First-principles data

Within r2SCAN+rVV10, the band of the O-H stretch of hydrogen-bonded OH bonded to two Hf (the lower in wavenumber of 2 such; one mode per cell) at the reacting site after the step O-H* + Si(nPr)Cl3 → O-Si(nPr)Cl2* + HCl on hydroxylated m-HfO$_{2}$($\bar{1}$11) (2.3 terminal OH and 2.3 μ-OH per nm²) (supercell cross-section 1.3 nm²) (remark: not checked against measurements; the product may have lower forms) is found to have an IR intensity per cell with the field normal to the surface of 18 km/mol.

Zr diffusion by exchange with a vacancy in tetragonal tungsten silicide WSi$_{2}$ (space group I4/mmm) (substitutional on the W site, paired with V_W) was studied in RPBE on r2SCAN geometries (remark: not checked against measurements; an upper bound; activation energies built on it missed their lab check), where its in-plane migration barrier, (001) plane equals 6.45 eV, its upper-bound activation energy for migration in three dimensions equals 9.05 eV and its energy of the highest solute–vacancy exchange transition state above the lowest-energy solute–vacancy pair equals 4.50 eV.

Within PBEsol, V$_{Nb}$-mediated Ta$_{Nb}$ diffusion in cubic Nb (space group Im$\bar{3}$m) (path: the lowest for long-range travel) (remark: this method makes the host too soft in shear; an unconfirmed saddle; this method missed its lab check) is found to have a migration energy E$_{m}$ at ΔV/V$_{0}$ = -1.5% (hydrostatic) of 0.549 eV, a migration energy E$_{m}$ at ΔV/V$_{0}$ = +1.5% (hydrostatic) of 0.559 eV, an E$_{m}$ at -2% biaxial (110) in-plane strain, most favourable orientation of 0.459 eV, an E$_{m}$ at +2% biaxial (110) in-plane strain, most favourable orientation of 0.487 eV, an activation energy for migration in the most favorable orientation, uniaxially stressed along [100] to -1% strain of 0.543 eV and an activation energy for migration in the most favorable orientation, uniaxially stressed along [100] to +1% strain of 0.543 eV.

The (Al$_{Si}$–Hf$_{Si}$) defect complex in α-quartz SiO$_{2}$ (space group P3$_{2}$21) (charge 0, spin 1/2, about C1 symmetry, nucleus: O with 1 Al at 1.79 Å and 1 Hf at 2.01 Å, with the most spin) was studied in DD-PBE0 on HSE06 geometries (remark: HSE06, which gave the structure, may spread the hole too far), where its Fermi contact hyperfine coupling a$_{iso}$ of ¹⁷O equals -58.2 MHz, its ¹⁷O anisotropic hfi parameter (A∥ − a)/2 equals -118 MHz, its eQV_zz/h at the ¹⁷O nucleus equals -14.2 MHz and its site spin magnetisation (Voronoi-cell integration) equals 0.794 electrons.

The point defect H$_{i}$ in B1 MgO (total magnetization (μB): 0 for q = +1, 1 for q = 0) was studied in r2SCAN (remark: one charge is never the lowest (negative U); one vibration describes it poorly; from an extrapolated curve; such barriers missed their lab check, and real ones can be far lower), where its classical barrier for electron capture at charge state +1 (configuration-coordinate diagram) equals 0.44 eV, its Marcus barrier height for electron trapping at the defect with charge +1 equals 0.30 eV and its Marcus barrier for valence-band hole capture by the 0 charge state equals 0.18 eV.

Within r2SCAN, C on Al's site next to Si on Al's site in α-Al2O3 (space group R-3c) (charge -1, C1 symmetry, local vibrational mode: the highest of 5) (remark: its lab check passed, but had no case like this) is found to have a harmonic frequency of 1173 cm⁻¹, an ω$_{harm}$ (¹²C → ¹³C at the defect's C) of 1142 cm⁻¹ and an ω$_{harm}$ (defect ²⁸Si → ³⁰Si) of 1169 cm⁻¹.

An O atom (bonded to 4 Zn at 1.90 to 2.07 Å) in amorphous Ga-Zn mixed oxide with a molar Ga-to-Zn ratio of 1:2 (quenched sample no. 6, free of defects) was studied in HSE06 on r2SCAN geometries (remark: such values missed their lab check; a learned potential made the glass), where its ¹⁷O NMR quadrupolar coupling parameter C_Q equals 1.54 MHz.

N$_{2}$O adsorbed on Mo(110) in the presence of 1.7 preadsorbed ethylbenzene molecules per nm² (1.75 nm² cell, PhEt: ethylbenzene) was studied in rev-vdW-DF2 (remark: this method missed its lab check on clean surfaces; it may split as it lands; the search may have missed a lower arrangement of the layer), where its ΔE$_{ads}$ (negative for stable adsorption) equals -3.00 eV.

the reaction AlH(Cp)* → AlH* + (Cp)* on Al-terminated NiAl(100) was studied in r2SCAN+rVV10//rev-vdW-DF2 (remark: this method puts whole depositions too far uphill; an adsorbate's ring lies on the surface, and has nearly left its metal), where its reaction energy relative to isolated adsorbed species, without coadsorbate interactions equals -0.66 eV.

1L AlGaSe$_{3}$ (α-In$_{2}$Se$_{3}$ prototype, bottom→top Se-Al-Se-Ga-Se) (polar structure (tetrahedral metal below), homogeneous polarization reversal with the lattice held fixed) was studied in LDA (remark: not checked against measurements), where its polar-to-reversed switching barrier equals 6.49 meV per 5-atom cell and its backward polarization reversal barrier from the reversed form equals 400.99 meV per 5-atom cell.

Within r2SCAN, the (100) surface of CdSe (space group F-43m) (18.4 Å slab, with a stepped cut in a cell of 6.13 × 6.13 Å, for the Se atom 0.14 Å below the outermost atom) (remark: may depend on the slab's thickness) is found to have a QTAIM atomic charge of -0.68 e and a minimum Se-Cd distance of 2.45 Å.

Within HSE06, a Ga vacancy with added H near the interface of Al$_{2}$O$_{3}$ on GaN(0001) (interface 1 (Al$_{2}$O$_{3}$ on Ga-polar GaN(0001)), 0.8 Å into the GaN) (remark: one site in one model; this method missed its lab check) is found to have an isotropic N-14 hyperfine coupling constant of the atom with the largest spin density, charge state +3 of 22.6 MHz.

Within RPBE on rescaled r2SCAN geometries, a freestanding 1.78 nm (110) film of cubic zirconium nitride ZrN (space group Fm$\bar{3}$m) (thickness of 11 atomic planes) (remark: not checked against measurements) is found to have a formation energy per atom relative to the parent bulk crystal at 0 K of 0.201 eV/atom and an energy relative to bulk, normalised to the nominal surface area (T = 0 K) of 2.36 J m⁻².

The etch step (*N)2(*NH)Si(NH2) + HF(g) → (*N)(*NH)SiF(NH2) + *NH (HF breaking the Si-N back bond (to *N)) on a-Si$_{3}$N$_{4}$ surface at coverages of 4.3 nm⁻² for NH$_{2}$ and 4.3 nm⁻² for NH (Si center with Si-N distances of 1.71, 1.71, 1.81 and 1.85 Å before reaction, 1.85 Å bond cleaved, 1.16 nm² simulation cell) was studied in r2SCAN+rVV10 (remark: this method missed its lab check on barriers; a higher saddle may lie on the way; its edge-sharing tetrahedra may be unusually reactive; one patch of a glass that a learned potential made; one site of one small amorphous model; the surface is metastable, as it has a lower form), where its ΔE‡ relative to the adsorbed reactants equals 1.26 eV, its transition state energy E$_{TS}$ referenced to the free reactants equals 0.32 eV, its reverse activation energy equals 2.60 eV and its overall forward barrier (maximum energy rise between any two states in reaction order) equals 1.26 eV.

Within r2SCAN, Ga replacing Al near the interface between an Al$_{2}$O$_{3}$ overlayer and Al$_{0.25}$Ga$_{0.75}$N(0001) (4.8 Å deep in a-Al$_{2}$O$_{3}$ on N-face Al$_{0.25}$Ga$_{0.75}$N (000$\bar{1}$), interface 2, 5 O neighbours) (remark: one site in one model; shallow levels aren't counted) is found to have a thermodynamically stable charge state for all Fermi levels in the Al$_{0.25}$Ga$_{0.75}$N gap of 0.00 e.

Within HSE06 on r2SCAN geometries, the recoil ejection of O from the surface of fluorinated m-ZrO$_{2}$ (001) with bridging F at 7.5 per nm² (O atom 1.75 Å below the topmost atom, with 3 O-Zr bonds to the surface, recoil along the outward surface normal, 1.07 nm² cell, 0 K) (remark: not checked against measurements) is found to have an energy cost of removing a neutral oxygen atom with all atomic positions fixed of 9.33 eV.